Simulation summary

According to r²SCAN+rVV10, SiMeCl3 adsorbed on Ru(0001), with a quarter layer of O in hcp hollows (2×2) (coverage 0.99 per nm², intact) (remark: at best metastable, as a reacted form is lower in r2SCAN+rVV10) has a net atoms-in-molecules (Bader) charge on the adsorbate of 0.04 e and a change in surface work function due to the adsorbate of -0.62 eV.